Ti4GaC3 (P63/mmc); G0W0@r²SCAN; lifetime of electrons at 2 eV by G0W0: 9.2 fs; inelastic mean free path of electrons at 2 eV by G0W0: 2.5 nm; inelastic mean free path of electrons at 5 eV by G0W0: 0.5 nm; lifetime of holes at 2 eV by G0W0: 12.5 fs; inelastic mean free path of holes at 2 eV by G0W0: 4.3 nm
Sc5Ru (Cmmm), start: r²SCAN; G0W0@r²SCAN; lifetime of electrons at 2 eV by G0W0: 2.9 fs; inelastic mean free path of electrons at 2 eV by G0W0: 0.5 nm; lifetime of holes at 2 eV by G0W0: 3.5 fs; inelastic mean free path of holes at 2 eV by G0W0: 0.5 nm; inelastic mean free path of electrons at 5 eV by G0W0: 0.257 nm
shandite Ni3Pb2S2; G0W0@r²SCAN; lifetime of electrons at 2 eV by G0W0: 8.1 fs; inelastic mean free path of electrons at 2 eV by G0W0: 4.0 nm; inelastic mean free path of electrons at 5 eV by G0W0: 1.9 nm; lifetime of holes at 2 eV by G0W0: 2.1 fs; inelastic mean free path of holes at 2 eV by G0W0: 0.224 nm
Sr2Rh3Sn (R-3m); G0W0@r²SCAN; lifetime of electrons at 2 eV by G0W0: 5.5 fs; inelastic mean free path of electrons at 2 eV by G0W0: 3.0 nm; inelastic mean free path of electrons at 5 eV by G0W0: 0.9 nm; lifetime of holes at 2 eV by G0W0: 2.6 fs; inelastic mean free path of holes at 2 eV by G0W0: 0.5 nm
Rb5Bi2Sb2 (C2/m); G0W0@r²SCAN; lifetime of electrons at 2 eV by G0W0: 3.1 fs; inelastic mean free path of electrons at 2 eV by G0W0: 0.7 nm; inelastic mean free path of electrons at 5 eV by G0W0: 0.6 nm; lifetime of holes at 2 eV by G0W0: 1.1 fs; inelastic mean free path of holes at 2 eV by G0W0: 0.2 nm
Ni2In3 (P-3m1); G0W0@r²SCAN; lifetime of electrons at 2 eV by G0W0: 11.2 fs; inelastic mean free path of electrons at 2 eV by G0W0: 10.8 nm; inelastic mean free path of electrons at 5 eV by G0W0: 3.9 nm; lifetime of holes at 2 eV by G0W0: 5.2 fs; inelastic mean free path of holes at 2 eV by G0W0: 0.6 nm
Nb4AlC2 (P63/mmc), start: r²SCAN; G0W0@r²SCAN; lifetime of electrons at 2 eV by G0W0: 10.5 fs; inelastic mean free path of electrons at 2 eV by G0W0: 4.2 nm; lifetime of holes at 2 eV by G0W0: 7.8 fs; inelastic mean free path of holes at 2 eV by G0W0: 1.8 nm; inelastic mean free path of electrons at 5 eV by G0W0: 0.6 nm
fluorite-type CoSi2 (Fm-3m); G0W0@r²SCAN; lifetime of electrons at 2 eV by G0W0: 17.4 fs; inelastic mean free path of electrons at 2 eV by G0W0: 8.8 nm; inelastic mean free path of electrons at 5 eV by G0W0: 2.9 nm; lifetime of holes at 2 eV by G0W0: 5.1 fs; inelastic mean free path of holes at 2 eV by G0W0: 1.2 nm
Y4Au3Ge (Pmm2); G0W0@r²SCAN; lifetime of electrons at 2 eV by G0W0: 3.8 fs; inelastic mean free path of electrons at 2 eV by G0W0: 1.3 nm; inelastic mean free path of electrons at 5 eV by G0W0: 0.3 nm; lifetime of holes at 2 eV by G0W0: 3.2 fs; inelastic mean free path of holes at 2 eV by G0W0: 1.2 nm
Nb2MoRu (Fm-3m); G0W0@r²SCAN; lifetime of electrons at 2 eV by G0W0: 12.3 fs; inelastic mean free path of electrons at 2 eV by G0W0: 5.8 nm; inelastic mean free path of electrons at 5 eV by G0W0: 1.2 nm; lifetime of holes at 2 eV by G0W0: 13.9 fs; inelastic mean free path of holes at 2 eV by G0W0: 5.9 nm
RuRh4 (R-3m); G0W0@r²SCAN; lifetime of electrons at 2 eV by G0W0: 3.6 fs; inelastic mean free path of electrons at 2 eV by G0W0: 4.2 nm; inelastic mean free path of electrons at 5 eV by G0W0: 2.4 nm; lifetime of holes at 2 eV by G0W0: 3.5 fs; inelastic mean free path of holes at 2 eV by G0W0: 1.9 nm
HfNb3C4 (Pm-3m); G0W0@r²SCAN; lifetime of electrons at 2 eV by G0W0: 8.0 fs; inelastic mean free path of electrons at 2 eV by G0W0: 3.7 nm; inelastic mean free path of electrons at 5 eV by G0W0: 1.2 nm; lifetime of holes at 2 eV by G0W0: 12.9 fs; inelastic mean free path of holes at 2 eV by G0W0: 9.7 nm
HfTaN2 (Pbcm); G0W0@r²SCAN; lifetime of electrons at 2 eV by G0W0: 11.3 fs; inelastic mean free path of electrons at 2 eV by G0W0: 4.0 nm; inelastic mean free path of electrons at 5 eV by G0W0: 0.6 nm; lifetime of holes at 2 eV by G0W0: 2.9 fs; inelastic mean free path of holes at 2 eV by G0W0: 1.7 nm
Nb3S2 (I4/mmm); G0W0@r²SCAN; lifetime of electrons at 2 eV by G0W0: 5.1 fs; inelastic mean free path of electrons at 2 eV by G0W0: 2.2 nm; inelastic mean free path of electrons at 5 eV by G0W0: 0.6 nm; lifetime of holes at 2 eV by G0W0: 7.5 fs; inelastic mean free path of holes at 2 eV by G0W0: 2.6 nm
Cu2HfGa (Fm-3m); G0W0@r²SCAN; lifetime of electrons at 2 eV by G0W0: 10.8 fs; inelastic mean free path of electrons at 2 eV by G0W0: 4.1 nm; inelastic mean free path of electrons at 5 eV by G0W0: 1.3 nm; lifetime of holes at 2 eV by G0W0: 14.7 fs; inelastic mean free path of holes at 2 eV by G0W0: 8.25 nm
SrAu3Al3 (Pmmn); G0W0@r²SCAN; lifetime of electrons at 2 eV by G0W0: 11.7 fs; inelastic mean free path of electrons at 2 eV by G0W0: 5.7 nm; inelastic mean free path of electrons at 5 eV by G0W0: 1.3 nm; lifetime of holes at 2 eV by G0W0: 6.2 fs; inelastic mean free path of holes at 2 eV by G0W0: 4.3 nm